Relaxed structures from a DFT study of a Si vacancy near the interface of Si2N2O on Si(001)

They can include metastable forms and reference structures, such as a clean host or a free molecule. Learned potentials proposed many of the starting structures, and made any amorphous part.

A periodic cell (H8N50O25Si160, charge +1, net moment 1 μB), relaxed in r2SCAN:
243
Lattice="11.5491 0 0 0 11.5491 0 -0.0578 0.2343 28.0609" pbc="T T T"
O 7.354 7.655 0.109
N 11.318 0.223 0.211
N 2.087 4.629 0.58
Si 6.505 0.118 0.664
Si 5.893 7.829 0.84
Si 1.397 0.141 0.857
Si 3.101 3.197 0.897
Si 9.581 3.991 0.858
Si 1.347 7.777 0.864
Si 9.685 0.16 1.001
Si 10.472 7.88 0.975
O 4.743 3.318 1.32
Si 1.873 5.772 1.949
Si 5.613 2.009 2.053
Si 9.663 5.961 2.116
Si 1.895 9.717 2.072
Si 5.939 9.801 2.135
Si 9.57 2.107 2.286
Si 5.743 6.039 2.33
Si 9.747 9.726 2.252
Si 1.916 1.85 2.398
Si 3.745 5.728 3.449
Si 3.89 9.697 3.398
Si 7.571 2.116 3.497
Si 0.027 5.724 3.49
Si 7.744 5.901 3.516
Si 3.872 1.713 3.643
Si 11.501 2.057 3.644
Si 0.089 9.74 3.618
Si 7.783 9.677 3.565
Si 3.851 3.798 4.835
Si 3.851 7.738 4.785
Si 7.676 0.122 4.854
Si 7.691 3.977 4.907
Si 0.044 7.718 4.851
Si 0.016 0.101 4.968
Si 11.534 3.936 4.99
Si 7.707 7.79 4.955
Si 3.872 11.434 5.008
Si 5.75 3.923 6.234
Si 1.952 7.737 6.232
Si 5.74 7.736 6.247
Si 9.598 0.09 6.261
Si 1.958 3.877 6.25
Si 9.595 3.927 6.296
Si 9.668 7.736 6.268
Si 1.929 11.588 6.322
Si 5.812 11.561 6.298
Si 1.942 1.985 7.646
Si 5.772 1.992 7.603
Si 9.603 2 7.644
Si 1.96 5.801 7.598
Si 5.745 5.813 7.631
Si 1.923 9.653 7.641
Si 9.609 9.693 7.618
Si 9.616 5.828 7.662
Si 5.78 9.656 7.653
Si -0.004 1.992 8.983
Si 3.862 2.013 8.991
Si 7.677 1.995 8.994
Si 0.03 5.785 8.967
Si 3.836 5.804 9.009
Si 7.675 5.81 9.004
Si -0.005 9.67 8.993
Si 3.848 9.695 9.011
Si 7.695 9.672 9.016
Si 0.011 7.708 10.306
Si 3.839 7.74 10.327
Si 7.675 7.736 10.345
Si -0.002 11.627 10.341
Si 3.849 0.111 10.355
Si 7.673 0.088 10.369
Si 0.007 3.889 10.39
Si 3.83 3.894 10.414
Si 7.677 3.886 10.402
Si 9.631 7.705 11.635
Si 1.923 0.151 11.713
Si 5.742 7.711 11.694
Si 1.925 7.752 11.682
Si 9.623 11.633 11.704
Si 5.746 0.111 11.754
Si 1.903 3.89 11.809
Si 5.749 3.872 11.785
Si 9.624 3.881 11.756
Si 9.632 9.639 12.936
Si 1.91 9.731 12.948
Si 5.704 9.663 12.974
Si 5.759 5.807 13.11
Si 9.585 5.843 13.061
Si 1.926 5.867 13.107
Si 5.732 1.997 13.242
Si 9.663 1.964 13.163
Si 1.895 1.987 13.252
Si 7.674 9.527 14.197
Si 3.78 9.691 14.332
Si 0.003 9.818 14.276
Si 11.502 5.985 14.392
Si 7.741 1.929 14.52
Si 3.856 5.802 14.501
Si 7.686 5.765 14.471
Si -0.029 2.033 14.684
Si 3.796 1.978 14.697
Si 7.662 11.355 15.579
Si 7.595 7.739 15.733
Si 3.776 7.801 15.722
Si -0.025 7.994 15.669
Si 7.823 3.877 15.907
Si 0.002 4.185 15.851
Si 3.795 11.437 15.904
Si 11.437 11.49 15.936
Si 3.802 4.003 16.072
Si 9.549 8.218 16.911
Si 5.848 10.685 16.883
Si 1.85 7.873 17.087
Si 5.647 8.17 17.07
Si 5.884 3.675 17.217
Si 9.361 11.116 17.16
Si 9.738 4.415 17.328
Si 1.799 4.649 17.329
Si 1.821 11.111 17.261
O 9.273 1.011 17.984
N 1.688 6.309 18.031
N 1.895 9.453 17.992
N 9.096 9.59 18.053
N 6.061 2.195 18.253
H 10.091 3.346 18.287
O 1.502 3.519 18.501
Si 9.762 6.583 18.472
O 5.316 7.279 18.453
N 1.929 0.674 18.602
N 6.284 4.7 18.619
Si 6.149 0.495 18.707
N 8.258 7.158 19.114
Si 1.72 2.218 19.431
Si 5.488 5.98 19.438
Si 8.836 1.468 19.465
Si 6.618 3.266 19.493
Si 8.296 8.858 19.487
N 11.021 7.063 19.637
N 4.851 11.205 19.58
Si 3.317 0.353 19.699
Si 1.116 6.567 19.685
Si 1.666 9.462 19.701
N 7.489 0.481 19.859
N 8.223 3.026 19.938
H 7.913 6.68 19.943
N 3.361 2.053 19.988
N 4.09 5.139 20.006
O 6.812 9.381 19.958
O 0.096 9.662 20.082
N 2.121 7.914 20.343
O 10.11 1.187 20.428
N 2.54 10.646 20.614
Si 4.101 3.421 20.675
Si 10.839 8.402 20.733
Si 5.493 10.007 20.745
O 5.697 3.126 20.842
N 1.329 5.333 20.797
N 0.792 2.518 20.942
O 6.243 6.456 20.866
N 9.227 8.828 20.947
Si 2.989 5.484 21.256
N 4.74 8.588 21.482
Si 7.464 0.354 21.575
Si 10.822 2.101 21.566
Si 8.408 3.296 21.649
O 10.018 3.528 21.762
Si 1.316 3.93 21.807
Si 3.077 8.136 21.818
N 3.04 3.889 21.895
N 5.994 11.151 21.966
H 7.669 4.475 22.08
Si 5.91 7.42 22.164
O 11.48 8.114 22.2
Si 2.398 10.796 22.284
N 8.659 10.998 22.363
N 8.004 1.802 22.461
N 3.066 6.589 22.532
Si 8.675 9.311 22.492
N 7.226 8.376 22.812
O 1.044 11.464 22.808
O 3.584 11.694 22.847
N 2.522 9.263 22.963
Si 5.134 0.336 23.218
N 10.713 1.463 23.188
H 5.969 2.594 23.273
Si 9.107 0.767 23.389
N 5.118 2.056 23.352
N 0.765 4.326 23.456
N 5.375 6.356 23.556
Si 11.055 8.063 23.763
H 6.938 8.575 23.77
Si 0.757 1.114 23.86
N 2.123 2.167 23.947
N 9.744 9.184 23.917
Si 3.749 5.979 24.015
N 10.428 6.51 24.026
O 7.817 5.741 24.116
Si 3.802 2.616 24.248
N 3.444 4.324 24.474
Si 11.296 5.141 24.489
Si 2.15 9.378 24.617
Si 1.831 3.709 24.699
Si 6.407 5.999 24.839
N 0.86 8.198 24.825
N 5.544 11.405 24.794
H 1.667 10.687 24.937
N 8.578 11.67 24.929
Si 9.157 5.903 24.954
H 5.51 10.439 25.09
N 9.91 4.369 25.17
Si 9.246 10.12 25.272
O 0.508 0.753 25.423
N 3.224 6.824 25.432
O 6.428 7.355 25.749
O 3.453 9.362 25.668
N 4.049 1.997 25.891
O 6.201 4.728 25.865
N 0.73 5.545 25.913
Si 1.529 7.021 25.877
Si 5.432 1.024 26.03
N 6.874 2.054 26.144
O 8.108 9.314 26.114
O 8.858 6.745 26.313
O 10.435 10.525 26.308
Si 8.274 1.063 26.389
N 1.561 3.206 26.363
N 9.817 1.803 26.453
Si 10.986 0.511 26.578
Si 9.83 3.487 26.607
Si 7.707 7.849 26.616
Si 3.544 8.044 26.623
Si 6.844 3.619 26.903
Si 2.785 2.156 27.038
Si 0.922 4.479 27.326
N 1.973 7.811 27.345
O 5.443 11.735 27.44
N 8.407 3.951 27.532
O 2.283 0.679 27.59
H 9.991 8.229 27.631
O 4.686 8.125 27.742
N 10.896 4.086 27.84
N 8.113 0.379 28.029

A periodic cell (H8N50O25Si160, charge +1, net moment 1 μB), relaxed in r2SCAN:
243
Lattice="11.5491 0 0 0 11.5491 0 -0.0578 0.2343 28.0609" pbc="T T T"
O 7.367 7.628 0.054
N 11.303 0.165 0.189
N 2.654 2.74 0.629
O 6.048 4.116 0.62
Si 2.519 4.487 0.585
Si 6.56 11.43 0.691
Si 5.89 7.583 0.785
Si 1.389 11.55 0.789
Si 9.62 4.008 0.856
Si 1.375 7.638 0.915
Si 9.697 0.078 0.999
Si 10.518 7.789 0.999
Si 5.864 5.418 1.76
Si 1.94 9.618 2.033
Si 2.116 1.83 2.057
Si 5.978 9.56 2.131
Si 9.702 2.063 2.232
Si 9.742 5.905 2.181
Si 6.019 1.58 2.308
Si 1.99 5.842 2.336
Si 9.798 9.651 2.252
Si 4.05 5.704 3.407
Si 7.706 5.741 3.367
Si 3.946 9.655 3.369
Si 3.986 1.849 3.481
Si 0.169 2.085 3.464
Si 7.851 1.974 3.636
Si 0.043 5.755 3.631
Si 7.838 9.547 3.558
Si 0.155 9.705 3.601
Si 3.964 3.823 4.824
Si 4.022 7.693 4.761
Si 0.153 0.127 4.862
Si 7.774 3.928 4.903
Si 7.748 7.621 4.876
Si 0.097 7.738 4.918
Si 3.967 11.491 4.872
Si 7.799 11.499 4.906
Si 0.079 3.867 4.969
Si 9.753 0.054 6.234
Si 2.05 3.854 6.226
Si 5.842 3.885 6.237
Si 2.076 7.694 6.189
Si 2.04 11.598 6.249
Si 9.684 3.881 6.279
Si 5.846 7.731 6.255
Si 9.693 7.691 6.254
Si 5.868 11.561 6.255
Si 2.022 1.964 7.62
Si 5.843 1.966 7.601
Si 9.671 1.959 7.627
Si 2.035 5.777 7.579
Si 5.818 5.793 7.62
Si 9.695 5.786 7.647
Si 2.035 9.637 7.57
Si 5.851 9.657 7.633
Si 9.687 9.656 7.594
Si 0.09 9.649 8.943
Si 0.068 1.97 8.961
Si 3.925 1.99 8.985
Si 7.746 1.971 8.987
Si 0.104 5.765 8.953
Si 3.903 5.782 8.997
Si 7.746 5.787 8.989
Si 3.917 9.685 8.993
Si 7.767 9.694 8.994
Si 0.08 7.697 10.281
Si 3.892 7.725 10.309
Si 7.734 7.735 10.309
Si 0.059 11.601 10.315
Si 3.902 0.093 10.352
Si 0.064 3.867 10.375
Si 3.882 3.876 10.406
Si 7.732 3.87 10.392
Si 7.73 11.63 10.375
Si 9.686 7.709 11.609
Si 1.968 0.137 11.706
Si 9.678 3.872 11.746
Si 1.977 7.744 11.673
Si 5.798 7.707 11.669
Si 9.682 11.626 11.694
Si 5.794 0.104 11.752
Si 1.951 3.878 11.803
Si 5.798 3.861 11.776
Si 9.67 9.634 12.929
Si 1.941 9.721 12.948
Si 9.626 5.844 13.043
Si 5.741 9.652 12.963
Si 5.801 5.804 13.095
Si 1.96 5.86 13.1
Si 1.928 1.977 13.249
Si 5.769 1.991 13.24
Si 9.705 1.958 13.159
Si 7.704 9.521 14.19
Si 3.814 9.686 14.325
Si 0.029 9.82 14.28
Si -0.018 5.994 14.387
Si 7.776 1.926 14.518
Si 3.891 5.805 14.488
Si 7.722 5.762 14.462
Si 0.002 2.037 14.689
Si 3.826 1.975 14.695
Si 7.674 11.35 15.574
Si 7.607 7.735 15.729
Si 3.788 7.8 15.719
Si -0.019 8.001 15.68
Si 7.84 3.877 15.911
Si 0.009 4.198 15.853
Si 3.816 11.431 15.901
Si 11.448 11.493 15.945
Si 3.816 4.012 16.062
Si 9.543 8.226 16.925
Si 5.863 10.68 16.89
Si 1.859 7.882 17.09
Si 5.656 8.166 17.07
Si 5.886 3.676 17.215
Si 9.356 11.119 17.168
Si 9.745 4.429 17.341
Si 1.806 4.662 17.325
Si 1.837 11.103 17.259
O 9.231 1.006 17.996
N 1.68 6.325 18.031
N 1.912 9.456 18.003
N 9.076 9.601 18.064
N 6.038 2.193 18.254
H 10.102 3.355 18.295
O 1.52 3.507 18.475
Si 9.743 6.606 18.496
O 5.317 7.28 18.454
N 1.932 0.653 18.609
N 6.272 4.699 18.624
Si 6.127 0.492 18.721
N 8.239 7.184 19.142
Si 1.715 2.205 19.409
Si 5.473 5.98 19.442
Si 8.798 1.459 19.48
Si 6.592 3.263 19.497
Si 8.27 8.886 19.509
N 4.842 11.203 19.602
Si 3.31 0.35 19.723
Si 1.092 6.597 19.677
N 11.001 7.107 19.652
Si 1.665 9.483 19.715
N 7.446 0.49 19.894
N 8.201 3.027 19.929
N 3.348 2.049 19.992
N 4.073 5.138 19.998
H 7.888 6.704 19.967
O 6.789 9.398 20.015
O 0.092 9.702 20.073
O 10.068 1.165 20.439
N 2.096 7.931 20.356
Si 4.079 3.422 20.677
Si 10.823 8.457 20.742
N 2.545 10.65 20.657
N 1.3 5.335 20.753
Si 5.464 10.027 20.802
N 0.756 2.503 20.89
O 5.675 3.123 20.852
O 6.208 6.459 20.878
N 9.212 8.891 20.959
Si 2.955 5.484 21.232
Si 10.794 2.096 21.55
N 4.711 8.596 21.52
Si 7.402 0.397 21.614
Si 8.386 3.325 21.632
O 10 3.532 21.731
Si 1.279 3.919 21.736
Si 3.042 8.142 21.84
N 2.996 3.892 21.872
H 7.673 4.528 22.039
N 5.934 11.194 22.039
Si 5.876 7.412 22.186
O 11.45 8.196 22.221
Si 2.383 10.793 22.331
N 8.589 11.039 22.41
N 7.957 1.855 22.472
N 3.021 6.581 22.514
Si 8.626 9.346 22.503
N 7.203 8.363 22.822
O 1.01 11.469 22.796
N 2.481 9.25 23.002
O 3.557 11.654 22.975
N 10.675 1.478 23.178
Si 5.1 0.372 23.333
Si 9.051 0.828 23.412
H 5.896 2.643 23.366
N 0.675 4.268 23.35
N 5.053 2.094 23.453
N 5.323 6.333 23.574
Si 10.976 8.098 23.77
H 6.941 8.521 23.796
Si 0.716 1.116 23.851
N 2.095 2.154 23.941
N 10.328 6.521 23.909
N 9.671 9.227 23.941
Si 3.692 5.972 23.995
O 7.708 5.66 24.159
Si 11.194 5.13 24.329
Si 3.737 2.634 24.36
N 3.352 4.338 24.473
Si 1.734 3.716 24.629
Si 2.075 9.383 24.652
Si 9.089 5.919 24.897
Si 6.321 5.989 24.898
N 0.766 8.219 24.858
H 1.6 10.703 24.931
N 5.505 11.536 24.948
N 8.481 0.235 24.968
N 9.84 4.383 25.111
Si 9.142 10.202 25.27
H 5.575 10.578 25.263
O 0.405 0.752 25.399
N 3.163 6.85 25.38
N 0.689 5.511 25.692
O 6.393 7.41 25.7
Si 1.47 6.996 25.826
O 3.325 9.368 25.763
O 6.103 4.83 26.046
N 3.954 2.107 26.063
O 7.995 9.395 26.095
Si 5.342 1.133 26.228
O 8.858 6.845 26.21
N 1.413 3.153 26.258
O 10.335 10.561 26.306
Si 8.174 1.153 26.481
N 9.736 1.851 26.53
N 6.743 2.196 26.51
Si 10.903 0.538 26.571
Si 9.74 3.546 26.58
Si 7.676 7.9 26.555
Si 3.484 7.998 26.632
Si 2.573 2.17 27.095
Si 0.813 4.502 27.126
Si 6.747 3.856 27.227
N 1.931 7.655 27.367
O 2.222 0.616 27.508
N 8.4 4.071 27.572
H 10.062 8.12 27.644
O 5.374 11.719 27.57
O 4.66 8.057 27.718
N 10.852 4.133 27.767
N 8.118 0.272 28.038

A periodic cell (H8N50O25Si160, charge +1, net moment 1 μB), relaxed in r2SCAN:
243
Lattice="11.5491 0 0 0 11.5491 0 -0.0578 0.2343 28.0609" pbc="T T T"
O 7.355 7.62 0.115
N 11.3 0.182 0.176
O 5.958 3.122 0.493
N 2.665 2.795 0.643
Si 6.541 11.516 0.679
Si 1.371 0.062 0.808
Si 9.523 3.975 0.813
Si 2.158 4.41 0.804
Si 1.342 7.721 0.907
Si 5.885 7.742 0.856
Si 9.678 0.111 0.978
Si 10.481 7.846 0.999
Si 6.008 2.021 1.791
Si 2.119 1.886 2.124
Si 9.675 5.937 2.127
Si 1.937 9.692 2.061
Si 5.979 9.713 2.126
Si 9.663 2.097 2.229
Si 5.786 5.915 2.266
Si 9.778 9.71 2.265
Si 1.986 6.003 2.421
Si 4.099 2.006 3.357
Si 3.949 9.787 3.385
Si 7.716 2.116 3.482
Si 0.126 2.155 3.461
Si 7.76 5.942 3.529
Si 11.517 5.82 3.628
Si 7.819 9.673 3.576
Si 0.135 9.782 3.608
Si 3.949 5.937 3.664
Si 3.986 0.132 4.812
Si 7.762 0.141 4.831
Si 3.943 3.901 4.832
Si 0.135 0.208 4.869
Si 7.761 3.998 4.878
Si 0.069 7.823 4.93
Si 3.941 7.921 4.904
Si 0.058 3.936 4.972
Si 7.771 7.807 4.977
Si 5.865 0.107 6.233
Si 2.054 0.16 6.217
Si 9.705 0.16 6.201
Si 2.031 3.93 6.233
Si 5.836 3.97 6.234
Si 9.656 3.95 6.276
Si 2.009 7.827 6.27
Si 5.833 7.838 6.309
Si 9.701 7.808 6.318
Si 2.004 2.043 7.627
Si 5.833 2.046 7.596
Si 9.663 2.035 7.631
Si 2.017 5.857 7.59
Si 5.805 5.869 7.629
Si 1.998 9.778 7.602
Si 5.839 9.774 7.648
Si 9.688 9.787 7.614
Si 9.682 5.858 7.651
Si 0.055 2.037 8.971
Si 7.734 2.037 8.987
Si 3.917 2.059 8.982
Si 0.087 5.829 8.963
Si 3.89 5.847 9.003
Si 7.735 5.852 8.996
Si 0.072 9.762 8.976
Si 3.903 9.767 9.001
Si 7.758 9.774 9.004
Si 0.069 7.772 10.277
Si 3.882 7.794 10.306
Si 7.725 7.802 10.308
Si 0.047 0.137 10.351
Si 3.892 0.165 10.36
Si 7.723 0.151 10.386
Si 0.054 3.929 10.384
Si 3.873 3.935 10.409
Si 7.724 3.928 10.395
Si 9.677 7.759 11.608
Si 9.669 0.132 11.714
Si 1.966 0.193 11.722
Si 1.968 7.793 11.67
Si 5.789 7.756 11.667
Si 5.786 0.153 11.757
Si 1.945 3.923 11.808
Si 5.79 3.904 11.778
Si 9.667 3.915 11.752
Si 9.662 9.677 12.934
Si 1.94 9.764 12.949
Si 9.617 5.886 13.04
Si 5.736 9.695 12.964
Si 5.794 5.846 13.091
Si 1.957 5.903 13.098
Si 5.763 2.031 13.246
Si 9.695 2.003 13.173
Si 1.927 2.021 13.261
Si 7.698 9.549 14.193
Si 3.811 9.707 14.328
Si 0.026 9.841 14.277
Si -0.023 6.012 14.38
Si 7.767 1.951 14.527
Si 3.889 5.827 14.488
Si 7.714 5.79 14.459
Si 3.824 1.998 14.703
Si -0.002 2.056 14.692
Si 7.669 11.37 15.584
Si 3.793 7.815 15.721
Si 7.605 7.757 15.729
Si -0.017 8.013 15.669
Si 0.012 4.208 15.844
Si 7.832 3.899 15.908
Si 3.811 11.445 15.905
Si 11.445 11.505 15.944
Si 3.824 4.026 16.066
Si 9.551 8.23 16.915
Si 5.856 10.685 16.891
Si 1.858 7.874 17.078
Si 5.657 8.167 17.082
Si 5.893 3.679 17.227
Si 9.358 11.12 17.169
Si 9.745 4.427 17.323
Si 1.811 4.652 17.316
Si 1.831 11.097 17.255
O 9.247 1.009 17.997
N 1.692 6.313 18.021
N 1.901 9.444 17.993
N 9.087 9.596 18.066
N 6.049 2.189 18.26
H 10.088 3.354 18.283
O 1.52 3.499 18.47
Si 9.751 6.588 18.469
O 5.325 7.271 18.467
N 1.929 0.644 18.605
N 6.286 4.691 18.641
Si 6.128 0.484 18.722
N 8.244 7.158 19.116
Si 1.721 2.194 19.4
Si 8.808 1.449 19.481
Si 6.604 3.252 19.509
Si 5.485 5.97 19.456
Si 8.284 8.856 19.498
N 11.012 7.063 19.634
N 4.844 11.184 19.608
Si 3.309 0.33 19.716
Si 1.107 6.569 19.666
Si 1.657 9.45 19.701
N 7.456 0.472 19.882
H 7.905 6.676 19.944
N 3.354 2.034 19.981
N 8.209 3.01 19.951
N 4.083 5.123 20.007
O 6.806 9.372 20.005
O 0.087 9.653 20.082
N 2.112 7.904 20.349
O 10.078 1.146 20.439
N 2.529 10.62 20.627
Si 4.087 3.402 20.675
Si 10.829 8.395 20.736
N 1.314 5.318 20.759
Si 5.479 9.99 20.788
N 0.764 2.484 20.892
O 5.681 3.102 20.86
O 6.224 6.428 20.9
N 9.216 8.813 20.956
Si 2.967 5.463 21.243
N 4.733 8.56 21.522
Si 7.426 0.347 21.597
Si 10.806 2.066 21.556
Si 8.394 3.279 21.66
Si 1.287 3.899 21.731
O 10.008 3.497 21.759
Si 3.063 8.116 21.831
N 3.004 3.866 21.874
N 5.964 11.143 22.022
H 7.674 4.47 22.091
Si 5.891 7.37 22.217
O 11.469 8.11 22.207
Si 2.381 10.765 22.296
N 8.627 10.978 22.361
N 7.98 1.791 22.477
N 3.04 6.561 22.528
Si 8.641 9.289 22.494
N 7.223 8.31 22.85
O 1.013 11.414 22.81
O 3.556 11.689 22.832
N 2.516 9.236 22.993
N 10.694 1.43 23.181
Si 5.087 0.323 23.277
Si 9.079 0.744 23.39
H 5.951 2.566 23.42
N 0.694 4.251 23.36
N 5.088 2.042 23.46
N 5.336 6.292 23.624
Si 10.99 8.034 23.754
H 6.977 8.471 23.827
Si 0.733 1.071 23.854
N 2.116 2.111 23.942
N 10.305 6.476 23.924
N 9.702 9.168 23.917
Si 3.701 5.944 24.012
O 7.687 5.558 24.243
Si 11.19 5.093 24.334
Si 3.769 2.598 24.355
N 3.369 4.3 24.466
Si 1.761 3.669 24.606
Si 2.096 9.351 24.638
N 0.789 8.184 24.837
Si 9.083 5.855 24.935
H 1.641 10.671 24.945
N 5.393 11.396 24.882
N 8.501 11.643 24.917
Si 6.295 5.877 24.977
N 9.851 4.319 25.099
H 5.313 10.435 25.184
Si 9.179 10.096 25.265
O 0.457 0.717 25.412
N 3.164 6.785 25.428
N 0.634 5.53 25.723
Si 1.466 6.981 25.843
O 6.384 7.281 25.805
O 3.349 9.31 25.751
Si 5.336 1.008 26.142
N 3.984 2.071 26.055
O 6.035 4.681 26.098
O 8.041 9.277 26.092
N 6.785 2.013 26.25
N 1.447 3.177 26.263
O 8.863 6.746 26.278
O 10.373 10.501 26.293
Si 8.196 1.02 26.39
N 9.739 1.769 26.436
Si 9.694 3.455 26.544
Si 10.92 0.489 26.551
Si 7.681 7.81 26.618
Si 3.494 7.963 26.658
Si 2.614 2.196 27.092
Si 6.71 3.536 27.115
Si 0.72 4.479 27.095
N 1.928 7.645 27.385
N 8.327 3.94 27.515
O 5.388 11.655 27.512
O 2.247 0.667 27.556
H 10.038 8.201 27.642
N 10.781 4.074 27.743
O 4.643 8.043 27.773
N 8.124 0.266 28.003

A periodic cell (H8N50O25Si160, charge +2), relaxed in r2SCAN:
243
Lattice="11.5491 0 0 0 11.5491 0 -0.0578 0.2343 28.0609" pbc="T T T"
O 7.379 7.632 0.051
N 11.296 0.176 0.18
O 6.013 4.149 0.586
N 2.649 2.761 0.668
Si 6.555 11.43 0.686
Si 1.374 0.014 0.781
Si 9.585 3.997 0.844
Si 2.12 4.367 0.813
Si 5.907 7.586 0.788
Si 1.366 7.666 0.904
Si 9.687 0.076 0.989
Si 10.51 7.792 0.991
Si 5.908 5.42 1.757
Si 1.946 9.636 2.039
Si 2.124 1.802 2.119
Si 5.984 9.562 2.125
Si 9.689 2.057 2.227
Si 9.745 5.898 2.166
Si 9.795 9.652 2.247
Si 6.028 1.578 2.295
Si 2.009 5.938 2.422
Si 4.108 5.673 3.41
Si 7.726 5.73 3.379
Si 3.957 9.652 3.367
Si 4.019 1.82 3.499
Si 0.149 2.076 3.477
Si 7.847 1.959 3.642
Si 7.839 9.544 3.558
Si 0.151 9.707 3.598
Si 0.017 5.754 3.656
Si 3.972 3.797 4.831
Si 4.03 7.685 4.752
Si 0.153 0.118 4.875
Si 7.782 3.913 4.907
Si 7.754 7.618 4.877
Si 0.098 7.747 4.926
Si 3.975 11.471 4.891
Si 7.806 11.489 4.914
Si 0.085 3.858 4.981
Si 2.059 3.846 6.233
Si 5.852 3.877 6.243
Si 2.084 7.684 6.188
Si 9.753 11.595 6.244
Si 9.687 3.873 6.287
Si 5.852 7.72 6.255
Si 9.692 7.685 6.26
Si 2.045 11.59 6.255
Si 5.878 11.551 6.265
Si 2.028 1.955 7.626
Si 5.848 1.957 7.608
Si 9.678 1.951 7.635
Si 2.041 5.77 7.583
Si 5.822 5.785 7.624
Si 2.042 9.627 7.573
Si 5.855 9.645 7.637
Si 9.692 9.648 7.603
Si 9.699 5.78 7.653
Si 0.096 9.641 8.947
Si 0.074 1.965 8.966
Si 3.931 1.985 8.989
Si 7.751 1.967 8.992
Si 0.109 5.759 8.956
Si 3.908 5.777 9
Si 7.75 5.782 8.992
Si 3.922 9.679 8.996
Si 7.771 9.685 8.999
Si 0.086 7.69 10.284
Si 3.897 7.72 10.312
Si 7.739 7.728 10.314
Si 0.066 11.595 10.317
Si 3.907 0.087 10.354
Si 0.069 3.862 10.378
Si 3.886 3.871 10.409
Si 7.737 3.865 10.396
Si 7.734 11.624 10.377
Si 9.69 7.705 11.612
Si 1.973 0.134 11.708
Si 9.682 3.869 11.748
Si 1.982 7.741 11.675
Si 5.802 7.702 11.672
Si 9.687 11.623 11.695
Si 5.799 0.101 11.754
Si 1.956 3.876 11.805
Si 5.802 3.858 11.778
Si 9.675 9.632 12.929
Si 1.946 9.718 12.948
Si 9.63 5.84 13.044
Si 5.747 9.649 12.963
Si 5.805 5.8 13.096
Si 1.965 5.857 13.101
Si 5.773 1.988 13.241
Si 9.71 1.956 13.16
Si 1.933 1.975 13.25
Si 7.709 9.519 14.191
Si 3.818 9.684 14.324
Si 0.033 9.82 14.279
Si -0.014 5.994 14.388
Si 7.779 1.926 14.518
Si 3.895 5.803 14.489
Si 7.726 5.76 14.463
Si 0.006 2.037 14.688
Si 3.83 1.975 14.695
Si 7.679 11.35 15.572
Si 7.611 7.734 15.729
Si 3.793 7.799 15.717
Si -0.016 8.001 15.678
Si 7.844 3.876 15.911
Si 0.012 4.197 15.852
Si 3.821 11.431 15.898
Si 11.452 11.493 15.942
Si 3.819 4.011 16.061
Si 9.548 8.226 16.922
Si 5.867 10.679 16.887
Si 1.863 7.884 17.087
Si 5.66 8.167 17.068
Si 5.889 3.677 17.214
Si 9.36 11.119 17.166
Si 9.748 4.428 17.341
Si 1.809 4.663 17.324
Si 1.841 11.104 17.254
O 9.237 1.007 17.993
N 1.684 6.327 18.029
N 1.916 9.458 17.998
N 9.08 9.601 18.061
N 6.041 2.195 18.253
H 10.108 3.354 18.294
O 1.521 3.511 18.476
Si 9.745 6.606 18.494
O 5.319 7.283 18.453
N 1.936 0.654 18.604
N 6.273 4.7 18.622
Si 6.13 0.494 18.717
N 8.241 7.183 19.139
Si 1.717 2.205 19.403
Si 5.477 5.983 19.438
Si 8.802 1.462 19.476
Si 6.594 3.264 19.496
Si 8.273 8.885 19.504
N 4.844 11.206 19.6
Si 3.313 0.353 19.719
Si 1.093 6.602 19.672
N 11.003 7.11 19.65
Si 1.665 9.487 19.709
N 7.449 0.493 19.89
N 8.204 3.03 19.927
N 3.349 2.052 19.989
N 4.075 5.142 19.996
H 7.892 6.704 19.965
O 6.793 9.4 20.012
O 0.092 9.707 20.066
O 10.068 1.166 20.439
N 2.096 7.936 20.355
Si 4.08 3.426 20.671
N 1.301 5.34 20.749
Si 10.826 8.463 20.736
N 2.544 10.654 20.653
Si 5.468 10.03 20.795
N 0.759 2.502 20.889
O 5.676 3.126 20.852
O 6.211 6.462 20.876
N 9.215 8.89 20.956
Si 2.956 5.489 21.227
Si 10.796 2.096 21.547
N 4.712 8.6 21.514
Si 7.405 0.401 21.607
Si 8.391 3.329 21.628
O 10.005 3.534 21.734
Si 1.28 3.923 21.721
Si 3.044 8.149 21.835
N 2.995 3.895 21.869
H 7.678 4.532 22.037
N 5.939 11.195 22.037
Si 5.879 7.42 22.176
O 11.46 8.211 22.217
Si 2.388 10.798 22.326
N 8.594 11.042 22.404
N 7.96 1.858 22.469
N 3.014 6.587 22.512
Si 8.627 9.349 22.495
N 7.202 8.371 22.818
O 1.012 11.461 22.807
N 2.497 9.258 23.007
O 3.559 11.671 22.957
N 10.68 1.479 23.179
Si 5.101 0.371 23.326
H 5.91 2.645 23.349
N 0.681 4.273 23.349
Si 9.052 0.83 23.405
N 5.073 2.093 23.467
N 5.321 6.345 23.567
Si 10.98 8.112 23.761
H 6.925 8.551 23.783
Si 0.718 1.115 23.85
N 2.107 2.148 23.946
N 10.331 6.531 23.895
N 9.67 9.231 23.937
Si 3.693 5.979 23.984
O 7.707 5.671 24.15
Si 11.189 5.137 24.312
Si 3.755 2.641 24.357
N 3.36 4.342 24.465
Si 1.75 3.71 24.6
Si 2.088 9.398 24.653
Si 9.088 5.934 24.881
Si 6.318 5.995 24.885
N 0.768 8.243 24.86
H 1.635 10.724 24.946
N 5.478 11.527 24.95
N 8.471 0.232 24.959
N 9.834 4.391 25.099
Si 9.136 10.203 25.261
H 5.511 10.567 25.268
O 0.413 0.777 25.41
N 3.158 6.841 25.382
N 0.653 5.551 25.696
O 6.389 7.405 25.707
Si 1.464 7.016 25.819
O 3.329 9.361 25.78
O 6.087 4.822 26.016
N 3.96 2.128 26.074
O 7.994 9.398 26.092
Si 5.335 1.127 26.225
O 8.862 6.851 26.201
N 1.437 3.193 26.257
O 10.333 10.569 26.296
Si 8.16 1.145 26.469
N 9.719 1.853 26.519
N 6.733 2.191 26.503
Si 7.677 7.902 26.548
Si 10.892 0.546 26.559
Si 9.699 3.544 26.557
Si 3.493 7.983 26.633
Si 2.581 2.199 27.089
Si 0.741 4.511 27.072
Si 6.72 3.857 27.205
N 1.941 7.628 27.378
O 2.228 0.658 27.527
N 8.371 4.075 27.559
H 10.072 8.111 27.631
O 5.364 11.716 27.57
O 4.659 8.017 27.731
N 10.816 4.119 27.75
N 8.112 0.268 28.03
